Simulation summary

formula & system & theory & remark & result \\
\hline
OH-terminated α-cristobalite SiO2(101) with 4.9 OH nm⁻² as single silanols & reaction O-SiH3* + tBuOH → O-SiH2(OtBu)* + H2 (co-reactant's ligand exchange; following O-H* + SiH3(NiPr2) → O-SiH3* + HNiPr2; the grafted Si is bonded to one O of the surface), 1.63 nm² cell & r2SCAN+rVV10 & - & highest occupied orbital energy E_HOMO of the unreacted slab (vacuum level at zero) -8.12 eV; E_LUMO of the slab vs. vacuum (before the step) -1.52 eV; outward dipole change Δμ per cell (TS − initial surface) 0.45 e Å \\
(110) surface of germanium with every outermost atom terminated by a single hydrogen atom & etch step (*Ge)(*GeH)2GeH + N2O(g) → (*Ge)(*GeH)GeH-O-*GeH + N2(g) (N2O inserting O into the Ge-Ge chain bond), 1.36 nm² cell & r2SCAN+rVV10 & its k-points omit Γ, so the gap may be too wide & slab valence band maximum (VBM) including surface states, relative to vacuum, before reaction -4.97 eV; energy of the lowest unoccupied state of the initial slab, referenced to vacuum -2.84 eV; slab HOMO energy vs. vacuum after reaction, with any gas-phase product removed -5.14 eV; bottom of the slab's unoccupied states relative to vacuum at the end of the step, with any evolved gas removed -3.04 eV \\
(10-10)-oriented AlN functionalized with a single OH at every surface Al site and a single H at every surface N site & reaction O-H* + AlMe3 → O-AlMe2* + CH4 (first ligand exchange), 0.93 nm² cell & r2SCAN+rVV10 & - & highest occupied orbital energy E_HOMO of the unreacted slab (vacuum level at zero) -6.95 eV; E_LUMO of the slab vs. vacuum (before the step) -1.85 eV; outward dipole change Δμ per cell (TS − initial surface) -0.37 e Å \\